Formula; Symmetry; Case; Functional; Remark; Result
Si(100)-p(2×2) (clean, buckled dimers); -; "surface Si atom (bonded to 3 Si, and to C of the adsorbate; 0.5 Å below the adsorbate-free surface's top heavy atom) beside reacted CF3COOH (split into C2F3O2 (on Si) and H (on Si)), θ = 0.85 nm⁻²"; r2SCAN on r2SCAN+rVV10 geometries; other products may be lower; "initial-state Bader charge of Si (no core hole) 0.34 e; Bader charge of Si with the core hole (hole charge included) -0.93 e"
α-quartz silica; -; F(i), charge +1, atom: Si with 4 O at 1.58 to 1.79 Å, 2.6 Å from the defect; r2SCAN; "metastable, as the same atoms form a lower defect; a lower, rearranged state exists"; "ground-state partial charge on silicon from Bader analysis 3.22 e; Bader charge difference Δq of Si (defective minus pristine crystal) -0.01 e"
β-silicon nitride; P6_3/m, No. 176; C(Si)–O(i) pair, q = -2; r2SCAN; -; "net Bader charge of one silicon atom located 4.0 Å from the centre of the defect 3.07 e; net Bader charge of one nitrogen atom located 4.1 Å from the centre of the defect -2.31 e; net Bader charge of one silicon atom located 4.2 Å from the centre of the defect 3.07 e"